| Formula | Space group | Case | Functional | Remark | Result |
|---|---|---|---|---|---|
| wurtzite AlN | P63mc | B on Al's site next to C on N's site, in its lowest form at each charge | HSE06 | not checked against measurements | acceptor ionization energy (0/-1) 1.97 eV; dε(0/-1)/dP, referenced to the VBM 4 meV/GPa; d[E_C − ε(0/-1)]/dP 40 meV/GPa |
| amorphous In-Ga mixed oxide with a molar In-to-Ga ratio of 2:1 | - | In atom (bonded to 5 O; 3.15 Å from the defect) at an O vacancy holding two H (charge +2; as one H on metal and a hydroxyl; the missing O was bonded to 3 In and 1 Ga; nearest metals In at 2.1 Å, Ga at 2.1 Å, In at 2.4 Å, In at 2.6 Å and In at 3.3 Å) | LAK on r2SCAN geometries | such values missed their lab check, which had only other elements; a learned potential made the glass | C_Q(¹¹⁵In) 230 MHz |
| bare (100) face of TiN | - | reaction CHO2* → H* + CO2 at a full inhibitor layer of HCOOH (bound by HCOOH → CHO2* + ½ H2; 5.6 per nm²), A = 1.78 nm² per cell | r2SCAN+rVV10 | this method missed its lab check on layers' densities and losses | reaction energy ΔE, products in the adsorbed state 2.14 eV; E_rxn, separated final state 2.91 eV; energy cost of desorbing the volatile by-product 0.77 eV |
| amorphous In-Zn mixed oxide with a molar In-to-Zn ratio of 1:5 | - | O atom (bonded to 2 In and 2 Zn; 2.90 Å from the defect) at an O vacancy holding one H (charge -1; as H on metal; the missing O was bonded to 4 Zn; nearest metals Zn at 1.8 Å, Zn at 1.9 Å, Zn at 2.4 Å, Zn at 2.6 Å and Zn at 3.2 Å) | r2SCAN | not checked against measurements; a learned potential made the glass; it may ionize in a larger cell; metals trap two of the electrons, and in HSE06 such forms are almost never as stable as charge +1; without the cell's charged background, about 0.2 eV higher per unit of positive charge; with the core hole its sign may differ | initial-state O 1s core-level binding energy shift relative to the O average in the defect-free film 0.02 eV; initial-state ΔBE(O 1s) vs. the same atom without the defect 0.04 eV |